Simulation summary

monoclinic Mn$_6$ZnSn intermetallic (space group Pm, monoclinic), at 8 GPa by PBEsol+DMFT => largest lasting moment of a d shell in the paramagnet 1.782 μB, largest instantaneous moment of a d shell 2.567 μB
tetragonal scandium aluminum gallium oxide (Sc$_6$AlGaO) (space group P4$_2$/mmc, tetragonal) by OFR2 (remark: doubtful: it includes the strain energy of another functional's geometry) => formation energy -0.96 eV per atom